DFT results

harmonic transition-state theory on r²SCAN+rVV10//rev-vdW-DF2 gives the reaction Ru(dmpd)* + O* → Ru(CH3C(CH)CHC(CH2)CH3)* + OH* on Ru(10-15) (dmpd: 2,4-dimethylpentadienyl) (remark: the same calculation in rev-vdW-DF2 missed its lab check on barriers) a common logarithm of the rate constant of the forward reaction in s⁻¹ per site, at 200 °C and unit coverages of -3.9, a common logarithm of the rate constant of the forward reaction in s⁻¹ per site, at 300 °C and unit coverages of -1.0, a common logarithm of the rate constant of the forward reaction in s⁻¹ per site, at 400 °C and unit coverages of 1.1 and a log10 of the reverse reaction rate per site in s⁻¹ at unit coverages and 300 °C of -2.8.

harmonic transition-state theory on r²SCAN+rVV10//rev-vdW-DF2 predicts that the reaction Al(CH3)Cl* → Al(CH3)* + Cl* on Mo(111) (remark: the same calculation in rev-vdW-DF2 missed its lab check on barriers) has a base-10 logarithm of the forward reaction rate constant in s⁻¹ at 200 °C of 10.3, a base-10 logarithm of the forward reaction rate constant in s⁻¹ at 300 °C of 10.7, a base-10 logarithm of the forward reaction rate constant in s⁻¹ at 400 °C of 11.0 and a log10 of the reverse reaction rate per site in s⁻¹ at unit coverages and 300 °C of 7.8.